{"compound": "WTa", "space_group": "Cmmm, No. 65", "system": "(100)-oriented surface, 8.1-Å-thick slab", "method": "PBEsol", "density of states within about 0.2 eV of the Fermi energy [states/eV per atom]": 1.048}
{"compound": "RuWO₄", "system": "(100) film, approximately 10 Å in thickness, {110}-oriented in the parent tetragonal frame, sulfur in place of the outermost oxygen", "method": "r2SCAN+rVV10", "density of states within about 0.2 eV of the Fermi energy [states/eV per atom]": 0.223, "spin polarisation in the vicinity of the Fermi level [%]": -9.46, "largest local spin magnetic moment μ_spin [Bohr magnetons]": 0.546}
{"compound": "In", "space_group": "P6₃/mmc, No. 194", "system": "(101̄0)-oriented surface, 5.8-Å-thick slab", "method": "PBE", "density of states within about 0.2 eV of the Fermi energy [states/eV per atom]": 0.515}
{"compound": "FeMnB₂", "space_group": "Pmc2₁, No. 26", "system": "(010)-oriented surface, 12.1-Å-thick slab", "method": "PBE", "density of states within about 0.2 eV of the Fermi energy [states/eV per atom]": 0.531, "spin polarisation in the vicinity of the Fermi level [%]": -28.34, "largest local spin magnetic moment μ_spin [Bohr magnetons]": 2.306}
{"compound": "Sn₂CuAu", "space_group": "P3̄m1, No. 164", "system": "(112̄0)-oriented surface, 8.5-Å-thick slab", "method": "PBEsol", "density of states within about 0.2 eV of the Fermi energy [states/eV per atom]": 0.430}
{"compound": "C14 Be2Fe", "space_group": "P63/mmc", "system": "(10-10) surface, 10.8 Å film", "method": "PBEsol", "density of states within about 0.2 eV of the Fermi energy [states/eV per atom]": 0.438, "spin polarisation in the vicinity of the Fermi level [%]": -11.09, "largest local spin magnetic moment μ_spin [Bohr magnetons]": 2.303}
{"compound": "VC", "space_group": "P6̄m2, No. 187", "method": "PBEsol", "remark": "doubtful", "density of states within about 0.2 eV of the Fermi energy [states/eV per atom]": 0.880}
{"compound": "L10 CuAu", "system": "(110)-oriented surface, 8.0-Å-thick slab", "method": "WC", "remark": "doubtful", "density of states within about 0.2 eV of the Fermi energy [states/eV per atom]": 0.221}